PET-MAD-S 1.6 (machine-learned potential) gives CdSnSSe (#123) an elastic stiffness coefficient c44 of 19.68 GPa, a Voigt-Reuss-Hill Poisson ratio ν_VRH of 0.300, an isotropic aggregate V_P of 4.012 km s⁻¹, a S-wave velocity of the polycrystalline material of 2.146 km s⁻¹ and a θ_D from elastic constants of 248.3 K.

PBEsol gives Tl2TaNbO6 (#123) an elastic stiffness coefficient c44 of 86.87 GPa.

PBE+D3(BJ) gives In2SSe2 (#164) an elastic stiffness coefficient c44 of 7.40 GPa and a Voigt-Reuss-Hill Poisson ratio ν_VRH of 0.304.

PET-OMat-S (machine-learned potential) predicts that TiMoSe2 (P-3m1) has an elastic stiffness coefficient c44 of 129.9 GPa, a Voigt-Reuss-Hill Poisson ratio ν_VRH of 0.279, an isotropic aggregate V_P of 5.480 km s⁻¹, a S-wave velocity of the polycrystalline material of 3.035 km s⁻¹ and a θ_D from elastic constants of 392.1 K.

In experiments on Pd (Fm-3m), the C44 is 72 GPa (fcc, 300 K), the Poisson's ratio is 0.39 (fcc), the longitudinal speed of sound is 4.599 km/s (298 K, quasi-isotropic), the transverse speed of sound is 2.005 km/s (cubic, 0 K) and the Debye temperature is 275 K. PBEsol predicts that face-centered cubic Pd has an elastic stiffness coefficient c44 of 77.25 GPa, a Voigt-Reuss-Hill Poisson ratio ν_VRH of 0.379, an isotropic aggregate V_P of 4.769 km s⁻¹, a S-wave velocity of the polycrystalline material of 2.103 km s⁻¹ and a θ_D from elastic constants of 289.7 K.

MACE-MPA-0 (machine-learned potential) gives AlIn3O6 (#146) an elastic stiffness coefficient c44 of 71.91 GPa, a Voigt-Reuss-Hill Poisson ratio ν_VRH of 0.301, an isotropic aggregate V_P of 6.383 km s⁻¹, a S-wave velocity of the polycrystalline material of 3.403 km s⁻¹ and a θ_D from elastic constants of 495.8 K.

SevenNet-l3i5 (machine-learned potential) gives Mn3AuZn2 (P-3m1) an elastic stiffness coefficient c44 of 28.69 GPa.

MACE-MPA-0 (machine-learned potential) predicts that NbFeCo3Cu3 (#115) has an elastic stiffness coefficient c44 of 93.58 GPa.